Within r²SCAN+rVV10, the reaction SiH4(g) → SiH3* + H* (dissociative adsorption; SiH3 goes to the Ge rest atom and H to the Ge adatom) at an adatom and the nearest rest atom (bare Ge and bare Ge) on adatom-reconstructed clean Ge(111)-2×2 (1.66 nm² supercell) is found to have a length of the new Si-Ge bond in the product of 2.38 Å and a length of the new H-Ge bond in the product of 1.55 Å.

COH(a) → OH(a) + C(a) on the ruthenium (10-15) surface was studied in r²SCAN+rVV10//rev-vdW-DF2 (remark: not checked against measurements), where its reaction energy (each species adsorbed separately) equals -1.07 eV.

the reaction Ir(acac)3* + H* → Ir(acac)2* + Hacac* on Al/Ir-terminated IrAl(110) (Hacac: acetylacetone (enol), acac: acetylacetonate) was studied in harmonic transition-state theory on optB88-vdW//rev-vdW-DF2 (remark: the same calculation in rev-vdW-DF2 missed its lab check on barriers; the path may rise further; only an estimate, as no saddle converged), where its log10 of the forward rate constant in s⁻¹ (200 °C, per site at unit coverages) equals 0.3, its log10 of the forward rate constant in s⁻¹ (300 °C, per site at unit coverages) equals 2.3, its log10 of the forward rate constant in s⁻¹ (400 °C, per site at unit coverages) equals 3.7 and its log10 of the backward rate constant in s⁻¹ (300 °C, per site at unit coverages) equals -8.9.

Within r2SCAN, C on Si's site next to Hf on Si's site in α-quartz SiO2 (P3221) (charge 0, C1 symmetry, local vibrational mode: the 2nd highest of 5, in a phonon gap) (remark: its lab check passed, but had no case like this; the structure may be metastable in r2SCAN) is found to have a harmonic wavenumber of 1010 cm-1.